- otherwise bare GaN(10-10), reaction Cl* + H* → HCl(g) (recombinative desorption) at two top atoms that face each other across a trough (Ga-Cl and N-H), surface cell area 1.32 nm²: r²SCAN+rVV10 zero-point vibrational contribution to the energy of reaction to the separated products -0.16 eV
- non-crystalline InGaZnO4 with 6.9 surface OH per nm², reaction O-H* + O-SiH2I* → (O)2SiH2* + HI (later ligand exchange; following O-H* + SiH2I2 → O-SiH2I* + HI; the grafted Si is bonded to one O of the surface), surface cell area 1.16 nm²: r²SCAN+rVV10 (remark: one patch of a glass that a learned potential made) zero-point vibrational contribution to the energy of reaction to the separated products -0.13 eV
- Nb2O5 (amorphous), reaction Nb-O + HCl → Nb-Cl + H-O of one molecule with one Nb-O bond, breaking one 2.09 Å bond, chosen for its low saddle-point energy, between an attacked Nb with 5 O ligands and a leaving O linking 2 Nb at an angle of 127°: r²SCAN+rVV10 (remark: a learned potential made the glass; other bonds change too; the molecule falls apart with no barrier; the attacked bond doesn't fully break) zero-point contribution to the energy of reaction (referenced to the isolated molecule and pristine glass) 0.15 eV
- otherwise H-covered Si(110), reaction I* + H* → HI(g) (recombinative desorption) at two top atoms that face each other across a trough (Si-I and Si-H), 1.25 nm² cell: r²SCAN+rVV10 zero-point vibrational contribution to the energy of reaction to the separated products -0.10 eV
- Ge(110) surface with all other surface sites capped by H, reaction Cl* + H* → HCl(g) (recombinative desorption) at two top atoms that face each other across a trough (Ge-Cl and Sn-H), surface cell area 1.36 nm²: r²SCAN+rVV10 zero-point vibrational contribution to the energy of reaction to the separated products -0.04 eV
- hydroxylated monoclinic HfO2(001) surface bearing 7.6 bridging OH per nm², reaction O-TaCl4* + H2O → O-TaCl3(OH)* + HCl (co-reactant's ligand exchange; following O-H* + TaCl5 → O-TaCl4* + HCl; the grafted Ta is bonded to two O of the surface), 1.06 nm² surface cell: r²SCAN+rVV10 (remark: other bonds change too) change in zero-point energy from isolated reactants to isolated products -0.07 eV
- hydroxylated TiO2 (anatase) (001), 4.7 terminal OH/nm^2, reaction O-H* + Ti(OEt)4 → O-Ti(OEt)3* + EtOH (first ligand exchange), surface cell area 1.28 nm²: r²SCAN+rVV10 (remark: other bonds change too; the path is probably at a poor site) zero-point vibrational energy (ZPVE) correction to the reaction energy between separated reactants and separated products 0.00 eV
- a-AlOF, ligand transfer F* + HCOOH → HCOO* + HF, which hands HCOO to a top Al atom (originally bonded to 4 F and 2 O), surface unit cell of 1.39 nm²: r²SCAN+rVV10 (remark: one site of one small amorphous model; other bonds change too; the product has a lower form; the starting site has a lower form) zero-point vibrational energy correction to the overall reaction energy, separated reactants to separated products -0.09 eV
- bare (0001) surface of hexagonal La2O3, etch step (*Br)3(*O)2(*OH)2La → the surface without it + LaBr3(g) (LaBr3 leaving; once the site has reacted with 3 HBr), surface unit cell of 1.20 nm²: r²SCAN+rVV10 (remark: other bonds change too) ΔZPE for the step to the separated products -0.10 eV
- a-Si3N4 surface at coverages of 4.3 nm⁻² for NH2 and 4.3 nm⁻² for NH, etch step (*N)2SiF2 + HF(g) + HF(g) → (*N)SiF3 + *NH + HF(g) (HF breaking the Si-N back bond, with a second HF as the proton's relay; once the site has reacted with 1 HF), reacting Si: initial d(Si-F) = 1.59, 1.61 Å, d(Si-N) = 1.73, 1.75 Å, 1.73 Å bond broken, 1.16 nm² supercell: r²SCAN+rVV10 (remark: its edge-sharing tetrahedra may be unusually reactive; one patch of a glass that a learned potential made; one site of one small amorphous model; the surface is metastable, as it has a lower form) zero-point contribution to ΔE_rxn from separated reactants to separated products 0.13 eV
- SrO termination of the clean tetragonal SrTiO3(001) surface, etch step COF2(g) → COF (on 1 O and 2 Sr) + F (on 3 Sr and 1 Ti), with the surface's Ti-O, Sr-O and Sr-O parted (COF2 breaking its C-F bond), surface unit cell of 1.21 nm²: r²SCAN+rVV10 change in zero-point energy from the separated reactants to the product 0.03 eV
- bare (111)B face of InAs reconstructed with 2×2 periodicity, reaction Sb(CH3)3(g) → Sb(CH3)2* + CH3* (dissociative adsorption) at two atoms of one trimer (bare As and bare As), surface cell area 1.92 nm²: r²SCAN+rVV10 (remark: other bonds change too) zero-point correction to ΔE_rxn, from the separated reactants to the product 0.04 eV
- dimer-reconstructed Ge(100)-(2×1) surface with each dimer atom capped by one Br, etch step (*Ge)2GeBr2 + F(g) → (*Ge)GeBr2F + *Ge• (F• breaking the Ge-Ge back bond; once the site has reacted with 1 Br2), surface unit cell of 1.28 nm²: r²SCAN+rVV10 (remark: includes the strain of a crowded layer; its electronic state is in doubt; one ligand starts as a bridge to another atom; other bonds change too) change in zero-point energy from the separated reactants to the product 0.03 eV
- (-111) crystal plane of beta-phase ZrF4, as a surface, ligand transfer F* + Zn(C2H5)2 → C2H5* + ZnF(C2H5), which hands C2H5 to a top Zr atom (originally bonded to 6 F), surface unit cell of 1.80 nm²: r²SCAN+rVV10 (remark: the product has a lower form) zero-point vibrational energy correction to the overall reaction energy, separated reactants to separated products 0.00 eV
- Pt(111) clean surface, reaction TiCl3* → TiCl2* + Cl* (further dissociation; following TiCl4 → TiCl3* + Cl*; the grafted Ti is bonded to three Pt of the surface), surface cell area 1.07 nm²: r²SCAN+rVV10 (remark: its electronic state is in doubt) zero-point vibrational energy (ZPVE) correction to the reaction energy 0.00 eV
- clean (001)-oriented β-Mo2N slab, etch step *Mo + *NH2 + HF(g) → *Mo-F + NH3(g) (HF turning NH2 into NH3; once the site has reacted with 2 HF), surface unit cell of 1.44 nm²: r²SCAN+rVV10 (remark: its electronic state is in doubt; r2SCAN+rVV10's magnetism here may be an artefact; the surface is metastable, as it has a lower form) zero-point vibrational energy correction to the overall reaction energy, separated reactants to separated products 0.00 eV